DFT results

V2O3F [Amm2] / r2SCAN+U / 300 K effective density of valence-band states N_V: 5.7e+19 cm^-3 / energy separation to the next valence band of the same spin: 0.02 eV / energy spacing ΔE between the α- and β-spin valence-band tops: 1.86 eV
CuFePt2 [I4/mmm] / r2SCAN / avg. Im ε_inter for λ from 800 to 2500 nm: 24
In2PdPt3Te6 [P-3m1] / r2SCAN+rVV10 / unscreened Drude ħω_p: 3.37 eV / minimum unscreened plasma energy over polarizations: 2.62 eV / energy of the lowest-lying plasmon: 16.92 eV / solar absorptance at zero transmittance: 42 % / visible light transmission (VLT) through a 10 nm film: 19 % / spectral extent of optical hyperbolicity: 0.00 eV
Al7Ba2Sn [P-4m2] / r2SCAN / ΔH_f: -0.28 eV/atom